According to PBE+D3, a Si substitutional on Al (Si_{Al}) in indium gallium aluminum nitride (InGaAlN3) [#156] (1 in 4) (remark: doubtful: it includes the strain energy of another functional's geometry) has a ΔE_sub of 1.61 eV.
According to PET-OMAD-S (machine-learned potential), YScIn2N4 [C2/m] has an E_f of -0.90 eV atom⁻¹.
At the PBEsol level, HfGeSi2O8 [C222] shows a volume per atom of 10.4 Å³ per atom.
According to PBE+D3(BJ), a 2D sheet of InGaSeTe [#160] (3 layers) has a nearest-neighbor distance averaged over all atoms of 2.635 Å, an out-of-plane distance between the outermost atoms of 21.78 Å and a mean interlayer spacing ⟨d⟩ of 8.277 Å.
According to AM05, a (10-10)-oriented surface of Zr2BC [#166] (3.9 Å film) has a near-Fermi-level density of states (DOS, window half-width ≈ 0.2 eV) of 0.416 states/eV per atom.
At the PBE level, ruthenium niobium oxide (RuNbO4) [#65] shows a near-Fermi-level density of states (DOS, window half-width ≈ 0.2 eV) of 0.680 states/eV per atom.
At the revTPSS level, Sn3HfO8 [Pmmm] (remark: doubtful: it includes the strain energy of another functional's geometry) shows an E_f of -2.23 eV atom⁻¹.
At the PBEsol level, strontium tin phosphide (SrSnP) [#129] shows a lattice constant a of 4.322 Å, a lattice parameter c of 8.896 Å, a density of 4.742 g/cm^3, a nearest-neighbor distance averaged over all atoms of 2.646 Å and a minimum nearest-neighbour distance of 2.460 Å. In experiments on it, a = 4.345, c = 8.942 Å (NbCrN type).
At the MACE-MPA-0 (machine-learned potential) level, Pd3Pt3Ga2 intermetallic [#69] shows a volume per atom of 15.3 Å³ per atom.
According to PBE, a (11-20)-oriented surface of SiC [#187] (10.8 Å film) has a surface energy per unit area of 1.72 J/m². When SiC (phase not stated) is measured, the mean surface energy is 2.8 J/m² (ceramic).
According to HSE06@PBE, Mg2Zn5CdO8 [P1] has a computed bandgap energy of 2.76 eV.
According to PBEsol, indium gallium aluminum arsenide (InGaAlAs3) [#156] has a Hill shear modulus of 34.34 GPa, a VRH-averaged elastic modulus E of 87.47 GPa, a second-order elastic constant C11 of 115.9 GPa, a second-order elastic constant C12 of 41.53 GPa and a second-order elastic constant C13 of 34.36 GPa.
At the HSE06@PBE level, a 2D sheet of Re3S4Cl [#2] (2 layers) shows a computed direct band gap of 2.163 eV.
At the HSE06@PBE level, a (110)-oriented surface of zinc-blende SiGe [#216] (7.8 Å film, hydrogen-capped) shows a computed direct band gap of 1.844 eV.
According to RPBE, ScInAlGaN4 [#6] (remark: doubtful: it includes the strain energy of another functional's geometry) has an E_f of -0.67 eV atom⁻¹.
At the PBE level, an In substitutional on Ge (In_{Ge}) in MgGeN2 [#156] (under +2% of biaxial strain in the (0001) plane (on the ordered crystal's own axes), 1 in 9) shows a total spin magnetic moment of the cell of 0.999 Bohr magnetons and a highest spin moment of any atom of 0.405 Bohr magnetons.
According to PBEsol, a (11-20)-oriented surface of thallium yttrium sulfide (TlYS2) [#166] (4.0 Å film) has a surface energy per unit area of 0.55 J/m².
At the RPBE level, a (110)-oriented surface of Ga2PAs [#26] (10.3 Å film) shows an electron affinity (EA) of 3.58 eV.
According to SevenNet-0 (machine-learned potential), copper cadmium tin oxide (CuCdSn2O6) [#146] has an E_f of -1.27 eV atom⁻¹.
According to rev-vdW-DF2, W2GeSi3 [#38] has a computed bandgap energy of 0.00 eV.
According to PBE+D3(BJ), a 2D sheet of CdCl2-type CdBr2 (2 layers) has a computed direct band gap of 3.059 eV. Experimentally, bulk CdBr2 (R-3m) has a band gap of 4.5 eV.
According to PBE, a sheet of W3S4Se2 [Cm] (2 layers) (remark: doubtful) has a VBM depth below vacuum of 5.60 eV.
According to LAK, Fe3Ni5 intermetallic [#38] has a near-Fermi-level density of states (DOS, window half-width ≈ 0.4 eV) of 0.710 states/eV per atom, a spin polarization around the Fermi energy of -67.41 % and a highest spin moment of any atom of 2.965 Bohr magnetons.
At the BLYP level, sodium niobium oxide (NaNbO3) [#161] (remark: doubtful: it includes the strain energy of another functional's geometry) shows an E_f of -2.61 eV atom⁻¹. Experiment gives NaNbO3 (rhombic, Pbcm) a formation enthalpy of -1325 kJ/mol (298 K).